Computed values

lanthanum silver antimonide LaAg$_{2}$Sb$_{2}$ [No. 63] by r2SCAN+rVV10 → reflectance (λ = 450 nm) 49 %, reflectance (λ = 550 nm) 47 %, reflectance (λ = 633 nm) 49 %, reflectance (λ = 650 nm) 49 %